{"compound": "Al", "space_group": "Fm-3m", "system": "cleavage through a sheet of Ti on Al sites in the (111) plane, 3.63 Ti per nm² or 1 per 4 primitive cells of the plane, neutral cell, cut between atomic planes 2.30 Å apart", "method": "RPBE on rescaled r2SCAN geometries", "remark": "not checked against measurements; may be of another magnetic state", "Griffith work of fracture after relaxation (both fracture surfaces together) [J m-2]": 1.704}
{"compound": "Cu", "space_group": "Fm-3m, No. 225", "system": "cleavage along a (111) plane doped with Nb at Cu sites, 4.52 Nb per nm² or 1 per 4 primitive cells of the plane, neutral cell, cut between atomic planes 2.06 Å apart", "method": "RPBE on rescaled r2SCAN geometries", "remark": "not checked against measurements", "Griffith work of fracture after relaxation (both fracture surfaces together) [J m-2]": 2.36}